Formula; Symmetry; Functional; Remark; Result
CaZrGe2O7; C2; r2SCAN meta-GGA; doubtful: two programs disagree under PBEsol; mean separation ⟨d⟩ between germanium and its 4 closest neighbors 1.754 Å
Cd2 Ge1 Hg2 Se8 Si1; C2; HSE06 hybrid DFT; -; "mean separation ⟨d⟩ between germanium and its 4 closest neighbors 2.373 Å; mean separation ⟨d⟩ between silicon and its 4 closest neighbors 2.292 Å"
C2 Ge1 Si6 Sn7; Pm; r2SCAN meta-GGA; -; "mean separation ⟨d⟩ between germanium and its 4 closest neighbors 2.496 Å; mean separation ⟨d⟩ between tin and its 4 closest neighbors 2.551 Å"
ordered Ge0.5Si0.5O2; Cc; r2SCAN meta-GGA; -; mean separation ⟨d⟩ between germanium and its 4 closest neighbors 1.734 Å
ordered Sn0.6Si0.1Ge0.3; Imm2; r2SCAN meta-GGA; -; mean separation ⟨d⟩ between germanium and its 4 closest neighbors 2.605 Å
Ge1 O6 Si2; Ima2; r2SCAN meta-GGA; -; mean separation ⟨d⟩ between germanium and its 4 closest neighbors 1.734 Å
Ge1 O14 Sc4 Si3; P1; r2SCAN meta-GGA; -; mean separation ⟨d⟩ between germanium and its 4 closest neighbors 1.736 Å
ordered Si0.5Ge0.5; P21; DFT (PBEsol); -; mean separation ⟨d⟩ between germanium and its 4 closest neighbors 2.460 Å
Ge1 P4 Pd2 Si5; P1; r2SCAN meta-GGA; -; mean separation ⟨d⟩ between germanium and its 4 closest neighbors 2.356 Å
Rb8SiGeO8; P1; r2SCAN meta-GGA; -; mean separation ⟨d⟩ between germanium and its 4 closest neighbors 1.783 Å
C3 Ge1 Si7 Sn1; Cm; DFT (PBEsol); -; "mean separation ⟨d⟩ between germanium and its 4 closest neighbors 2.410 Å; mean separation ⟨d⟩ between carbon and its 4 closest neighbors 1.953 Å"